Calculated properties

vacuum-separated ZrO$_2$ ($\bar{1}$11) slab containing 5 cation layers and constructed from the monoclinic structure (space group P21/c), 4 HF adsorbed on each surface per 44 Å² cell; LDA on r2SCAN+rVV10 geometries (remark: not checked against measurements); surface energy (mean of both faces, relative to the crystal and free HF at 0 K) -1.29 J/m²; energy relative to the bulk monoclinic (P21/c) phase and free HF at 0 K -357.6 meV per cation; energy change from the bare film (per HF taken up, negative if favorable) -1.790 eV
a free-standing (001) film of 2 cation layers cut from monoclinic (P21/c) HfO2, bare; one-shot HSE06 on r2SCAN+rVV10 orbitals and geometries (remark: not checked against measurements; it may have no barrier to the lower form; only metastable); surface energy (mean of both faces) 1.86 J/m²; energy relative to the bulk monoclinic (P21/c) phase 1531.3 meV per cation